Calculated properties

α-quartz-type aluminium phosphate
functional: r²SCAN
elastic shear modulus: 33 GPa
Young's modulus (Y): 75 GPa
experiment: shear modulus 33.02 GPa (α-quartz type, 298 K, Hill average from single-crystal constants, ultrasonic pulse)

tetragonal Al3Fe4 [I4/mmm, No. 139]
functional: r²SCAN
elastic shear modulus: 74 GPa
Young's modulus (Y): 190 GPa

tetragonal Mn3Ni2O8 [P43212, No. 96]
functional: r²SCAN
elastic shear modulus: 54 GPa
Young's modulus (Y): 145 GPa

Tb2MgS4 [Pca21]
functional: r²SCAN
elastic shear modulus: 41 GPa
Young's modulus (Y): 105 GPa

tetragonal GaMn4V2Nb [I4/mmm, No. 139]
functional: r²SCAN
elastic shear modulus: 73 GPa
Young's modulus (Y): 180 GPa

tetragonal AlReMoSi3 [P42/mnm, No. 136]
functional: r²SCAN
elastic shear modulus: 181.9 GPa
Young's modulus (Y): 428 GPa

orthorhombic NiCo2B2 [Pnnm, No. 58]
functional: r²SCAN
elastic shear modulus: 125.6 GPa
Young's modulus (Y): 325 GPa

hexagonal WTiC2 [P63/mmc, No. 194]
functional: r²SCAN
elastic shear modulus: 241.4 GPa
Young's modulus (Y): 582 GPa